According to r2SCAN+rVV10, Ti4V2O13 [C2/c] has a ΔEf of -3.0 eV/atom.
At the r2SCAN+rVV10 level, SnSb5Te4 [I4/mmm, tetragonal] shows a shear modulus G of 13 GPa and a Young's modulus E of 36 GPa.
According to r2SCAN+rVV10, AlNOF4 [Pbcm, orthorhombic] has a calculated band gap Eg of 3.3 eV.
At the r2SCAN+rVV10 level, KInTe2 [I4/mcm, tetragonal] shows a magnetization M of 0.0 μ_B/atom.
At the r2SCAN level, TiMo2C3 [P-3m1, trigonal] shows a volume per atom of 10 Å³ per atom.
According to r2SCAN+rVV10, Ba11CdTe4O24 [I41/a] has a volume per atom of 16 Å³ per atom.
At the r2SCAN level, the (10-11) surface of FeNiPt [P3112] shows a γ_surf of 2.2 J m-2.
According to HSE06, CuGe2O5 [Pnma, orthorhombic] has a volume per atom of 14 Å³ per atom.
At the r2SCAN level, CsPrCuTe3 [Cmcm] shows a width of the transparency window above the lowest plasmon of 0.00 eV, a spectral width of the hyperbolic region of 0.59 eV, a CIELAB chroma C*ab of 12, a CIE L* of 52, a color coordinate a* of -1 and a b* component in CIE L*a*b* color space of -12.
According to r2SCAN, Ca4YScN4 [P3m1, trigonal] has a magnetization M of 0.0 μ_B/atom.
According to r2SCAN, Ni12Ga6Si [R-3, rhombohedral] has a volume per atom of 11 Å³ per atom.
According to r2SCAN, VRuRh3Ir [Amm2, orthorhombic] has a density ρ of 13.28 g/cm^3, an energy above the convex hull of competing phases of 52 meV per atom, a cohesive energy Ec of 6.00 eV/atom and a D(EF) of 0.83 per eV per atom.
At the HSE06 level, Cs2Tl8Al10HfGe9O40 [P1, triclinic] shows a calculated band gap Eg of 4.8 eV.
At the r2SCAN level, SrNi2As4 [I4/mmm, tetragonal] shows a density ρ of 5.85 g/cm^3, an energy above the convex hull of competing phases of 117 meV per atom, a cohesive energy Ec of 3.69 eV/atom and a D(EF) of 0.34 per eV per atom.
According to r2SCAN, InWO4 [Pmn21, orthorhombic] has a volume per atom of 17 Å³ per atom.
At the r2SCAN+U level, Cu2ScGaO4 [P-3m1, trigonal] shows a density ρ of 5.36 g/cm^3 and an energy above the convex hull of competing phases of 33 meV per atom.
According to derived from AMSET without the carriers' screening of phonons (r2SCAN's bands fitted to HSE06's, with spin-orbit coupling), and from the phonons' Boltzmann equation (r2SCAN), Ca3Sb2 [Pnma] (temperature: 300) has a p-type zT_max at 900 K with κ_lat extrapolated from 300 K of 0.34.
According to r2SCAN+rVV10, MgAl2SiN4 [I-42m, tetragonal] has a magnetization M of 0.0 μ_B/atom.
At the r2SCAN+rVV10 level, Sn3S4 [C2/m, monoclinic] shows a shear modulus G of 21 GPa and a Young's modulus E of 54 GPa.
At the r2SCAN level, a w-BN(10-10) slab shows an E_vac − E_VBM of 6.6 eV.
At the r2SCAN level, Ta3Ru2 [P4/nmm, tetragonal] shows a ΔEf of -0.4 eV/atom.
According to r2SCAN, Mg7In3Si [P-6m2, hexagonal] has a ΔEf of -0.1 eV/atom.
At the r2SCAN level, ZrNbC2 [P4/mmm, tetragonal] shows a density ρ of 7.13 g/cm^3, an energy above the convex hull of competing phases of 40 meV per atom, a cohesive energy Ec of 7.64 eV/atom and a D(EF) of 0.29 per eV per atom.
At the Meep, on r2SCAN level, Re3CoOs [Pmma, orthorhombic] (gap: HSE06, wavelength: 365, period: 100, width: 30, height: 150) shows a WGP ER (λ = 365 nm) of 45.0 dB and a wire-grid transmittance T at λ = 365 nm of 62 %.